{"compound": "non-crystalline Si–Al–B–O (28.8 at.% Si, 3.4 at.% Al, 2.1 at.% B and 65.8 at.% O)", "method": "r2SCAN+rVV10", "remark": "a learned potential made the glass; this method failed its lab check; its conductivities tend to be low", "thermal conductivity at 100 K from Allen-Feldman theory [W/(m·K)]": 0.480, "thermal conductivity at 150 K from Allen-Feldman theory [W/(m·K)]": 0.665, "thermal conductivity at 200 K from Allen-Feldman theory [W/(m·K)]": 0.794, "thermal conductivity at 250 K from Allen-Feldman theory [W/(m·K)]": 0.887, "thermal conductivity at 400 K from Allen-Feldman theory [W/(m·K)]": 1.05, "thermal conductivity at 500 K from Allen-Feldman theory [W/(m·K)]": 1.11}
{"compound": "non-crystalline Nb–Ti–Si–Te–O (18.7 at.% Nb, 6 at.% Ti, 2.1 at.% Si, 3.3 at.% Te and 69.8 at.% O)", "method": "r2SCAN+rVV10", "remark": "a learned potential made the glass; this method failed its lab check; its conductivities tend to be low", "thermal conductivity at 100 K from Allen-Feldman theory [W/(m·K)]": 0.398, "thermal conductivity at 150 K from Allen-Feldman theory [W/(m·K)]": 0.547, "thermal conductivity at 200 K from Allen-Feldman theory [W/(m·K)]": 0.653, "thermal conductivity at 250 K from Allen-Feldman theory [W/(m·K)]": 0.729, "thermal conductivity at 400 K from Allen-Feldman theory [W/(m·K)]": 0.858, "thermal conductivity at 500 K from Allen-Feldman theory [W/(m·K)]": 0.901}
{"compound": "amorphous Si73N27 at 2.443 g/cm³", "method": "r2SCAN+rVV10", "remark": "a learned potential made the glass; this method failed its lab check; its conductivities tend to be low", "thermal conductivity at 600 K from Allen-Feldman theory [W/(m·K)]": 0.899}
{"compound": "non-crystalline Si–Al–P–O (27.4 at.% Si, 3.3 at.% Al, 2.7 at.% P and 66.6 at.% O)", "method": "r2SCAN+rVV10", "remark": "a learned potential made the glass; this method failed its lab check; its conductivities tend to be low", "thermal conductivity at 600 K from Allen-Feldman theory [W/(m·K)]": 1.14}
{"compound": "amorphous Si81Sr19 oxynitride with 38% N", "method": "r2SCAN+rVV10", "remark": "a learned potential made the glass; this method failed its lab check; its conductivities tend to be low", "thermal conductivity at 100 K from Allen-Feldman theory [W/(m·K)]": 0.382, "thermal conductivity at 150 K from Allen-Feldman theory [W/(m·K)]": 0.556, "thermal conductivity at 200 K from Allen-Feldman theory [W/(m·K)]": 0.683, "thermal conductivity at 250 K from Allen-Feldman theory [W/(m·K)]": 0.777, "thermal conductivity at 400 K from Allen-Feldman theory [W/(m·K)]": 0.947, "thermal conductivity at 500 K from Allen-Feldman theory [W/(m·K)]": 1.01}
{"compound": "non-crystalline Ta–Zr–O (24.6 at.% Ta, 4.7 at.% Zr and 70.8 at.% O)", "method": "r2SCAN+rVV10", "remark": "a learned potential made the glass; this method failed its lab check; its conductivities tend to be low", "thermal conductivity at 600 K from Allen-Feldman theory [W/(m·K)]": 0.844}
{"compound": "amorphous Hf60Zr28Si12 oxide", "method": "r2SCAN+rVV10", "remark": "a learned potential made the glass; this method failed its lab check; its conductivities tend to be low", "thermal conductivity at 600 K from Allen-Feldman theory [W/(m·K)]": 0.993}
{"compound": "amorphous As41Ge29Te30", "method": "r2SCAN+rVV10", "remark": "a learned potential made the glass; this method failed its lab check; its conductivities tend to be low", "thermal conductivity at 100 K from Allen-Feldman theory [W/(m·K)]": 0.145, "thermal conductivity at 150 K from Allen-Feldman theory [W/(m·K)]": 0.153, "thermal conductivity at 200 K from Allen-Feldman theory [W/(m·K)]": 0.156, "thermal conductivity at 250 K from Allen-Feldman theory [W/(m·K)]": 0.158, "thermal conductivity at 400 K from Allen-Feldman theory [W/(m·K)]": 0.160, "thermal conductivity at 500 K from Allen-Feldman theory [W/(m·K)]": 0.161}